First-principles data

* gaseous WMe6, name: hexamethyltungsten: r²SCAN-D4//ωB97X-D3(BJ) (remark: not checked against measurements) ionisation energy (vertical) 8.25 eV, adiabatic ionization energy (AIE) including structural rearrangement of the cation 5.88 eV, VEA 0.88 eV, adiabatic electron affinity E$_{ea}$ 1.40 eV, VDE (anion) 1.52 eV
* gaseous Fe(CO)4, name: tetracarbonyliron: r²SCAN-D4//ωB97X-D3(BJ) (remark: not checked against measurements; a ground state's spin is unsure) ionisation energy (vertical) 8.56 eV, adiabatic electron affinity E$_{ea}$ 2.58 eV
* gaseous VO(OiPr)3, name: triisopropoxooxovanadium: r²SCAN-D4//ωB97X-D3(BJ) (remark: not checked against measurements) ionisation energy (vertical) 8.76 eV, adiabatic ionization energy (AIE) 8.75 eV, VEA 0.04 eV, adiabatic electron affinity E$_{ea}$ 1.06 eV, VDE (anion) 1.94 eV
* gaseous Pt(PMe3), name: (trimethylphosphine)platinum: ωB97M-V//ωB97X-D3(BJ) (remark: not checked against measurements; unsure, as CCSD(T) disagrees) ionisation energy (vertical) 6.91 eV, adiabatic ionization energy (AIE) 6.69 eV
* gaseous AlF3(NCMe), name: (acetonitrile)trifluoroaluminium: CCSD(T)//ωB97X-D3(BJ) (remark: not checked against measurements) ionisation energy (vertical) 13.62 eV, adiabatic ionization energy (AIE) 12.46 eV, adiabatic electron affinity E$_{ea}$ 0.90 eV, VDE (anion) 2.39 eV
* gaseous P(tBu)Cl2, name: (tert-butyl)dichlorophosphine: PBE0-D3(BJ)//ωB97X-D3(BJ) ionisation energy (vertical) 9.06 eV
* gaseous AlPhCl, name: chloro(phenyl)aluminium: PBE0-D3(BJ)//ωB97X-D3(BJ) (remark: not checked against measurements) ionisation energy (vertical) 7.74 eV, adiabatic ionization energy (AIE) 6.86 eV, VEA 1.21 eV, adiabatic electron affinity E$_{ea}$ 1.66 eV, VDE (anion) 2.06 eV
* gaseous SiI2, name: diiodosilylene: PBE0-D3(BJ)//ωB97X-D3(BJ) ionisation energy (vertical) 8.80 eV, adiabatic ionization energy (AIE) 8.57 eV
* gaseous SiH2FCl, name: chlorofluorosilane: PBE0-D3(BJ)//ωB97X-D3(BJ) ionisation energy (vertical) 11.71 eV, adiabatic ionization energy (AIE) 11.37 eV
* gaseous AlMe2F, name: fluorodimethylaluminium: B2GP-PLYP-D3(BJ)//ωB97X-D3(BJ) ionisation energy (vertical) 10.25 eV, adiabatic ionization energy (AIE) 9.56 eV
* gaseous CCl, name: chloromethylidyne radical: ωB97M-V//ωB97X-D3(BJ) (remark: not checked against measurements) ionisation energy (vertical) 9.02 eV, VEA 0.86 eV, VDE (anion) 1.56 eV
* gaseous WCl5(NHMe), name: pentachloro(methylamido)tungsten: r²SCAN-D4//ωB97X-D3(BJ) (remark: not checked against measurements) ionisation energy (vertical) 9.49 eV, VEA 3.14 eV, adiabatic electron affinity E$_{ea}$ 3.43 eV, VDE (anion) 3.51 eV
* gaseous RuCl2(CO), name: carbonyldichlororuthenium: CCSD(T)//ωB97X-D3(BJ) (remark: not checked against measurements) ionisation energy (vertical) 9.50 eV, VEA 3.12 eV, adiabatic electron affinity E$_{ea}$ 3.30 eV, VDE (anion) 3.41 eV
* gaseous MoCp, name: (cyclopentadienyl)molybdenum: r²SCAN-D4//ωB97X-D3(BJ) ionisation energy (vertical) 6.20 eV, adiabatic ionization energy (AIE) 5.93 eV
* gaseous BF2(OH2), name: aquadifluoroboron: CCSD(T)//ωB97X-D3(BJ) (remark: not checked against measurements) ionisation energy (vertical) 8.11 eV, adiabatic ionization energy (AIE) 5.70 eV, adiabatic EA (anion relaxes to weakly associated fragments) 1.59 eV, VDE (anion optimizes to a loose complex of fragments) 2.36 eV
* gaseous InMe2(NiPr2), name: (diisopropylamido)dimethylindium: r²SCAN-D4//ωB97X-D3(BJ) (remark: not checked against measurements) ionisation energy (vertical) 7.01 eV, adiabatic ionization energy (AIE) 6.37 eV, adiabatic electron affinity E$_{ea}$ 0.44 eV, VDE (anion) 1.05 eV
* gaseous SnH2Et, name: ethyldihydridotin: r²SCAN-D4//ωB97X-D3(BJ) (remark: not checked against measurements) ionisation energy (vertical) 7.80 eV, adiabatic ionization energy (AIE) 7.11 eV, VEA 1.07 eV, adiabatic electron affinity E$_{ea}$ 1.71 eV, VDE (anion) 2.05 eV
* gaseous GaMe2(iPr), name: isopropyldimethylgallium: CCSD(T)//ωB97X-D3(BJ) ionisation energy (vertical) 8.83 eV
* gaseous SbHCl, name: chlorohydridoantimony: CCSD(T)//ωB97X-D3(BJ) (remark: not checked against measurements) ionisation energy (vertical) 8.45 eV, adiabatic ionization energy (AIE) 8.42 eV, VEA 1.50 eV, adiabatic electron affinity E$_{ea}$ 1.65 eV, VDE (anion) 1.70 eV
* gaseous BCl2(OEt), name: dichloro(ethoxy)borane: PBE0-D3(BJ)//ωB97X-D3(BJ) (remark: not checked against measurements) ionisation energy (vertical) 10.93 eV, adiabatic ionization energy (AIE) 10.37 eV
* gaseous Al(nPr)Cl, name: chloro(propyl)aluminium: B2GP-PLYP-D3(BJ)//ωB97X-D3(BJ) (remark: not checked against measurements) ionisation energy (vertical) 7.51 eV, VEA 1.01 eV, adiabatic electron affinity E$_{ea}$ 1.44 eV, VDE (anion) 1.78 eV
* gaseous FeF2(CO)4, name: tetracarbonyldifluoroiron: B2GP-PLYP-D3(BJ)//ωB97X-D3(BJ) (remark: not checked against measurements; a ground state's spin is unsure) ionisation energy (vertical) 9.54 eV, adiabatic ionization energy (AIE) 8.42 eV
* gaseous FeCl2(CO)4, name: tetracarbonyldichloroiron: r²SCAN-D4//ωB97X-D3(BJ) (remark: not checked against measurements) ionisation energy (vertical) 8.86 eV, adiabatic ionization energy (AIE) 8.89 eV, VEA 1.53 eV, adiabatic electron affinity E$_{ea}$ 2.43 eV, VDE (anion) 3.08 eV
* gaseous HNsBu2, name: di-sec-butylamine: B2GP-PLYP-D3(BJ)//ωB97X-D3(BJ) ionisation energy (vertical) 8.26 eV, adiabatic ionization energy (AIE) 7.57 eV